Calculated properties

corundum (alumina), silicon-yttrium pair (Si_Al–Y_Al), charge +1, atom: Y with 9 O at 2.05 to 2.99 Å, part of the defect by PBEsol ΔSCF on r2SCAN geometries (remark: such values missed their lab check, which had only other elements) -> Y 3d core-level shift with respect to Y_Al in the 0 charge state 0.49 eV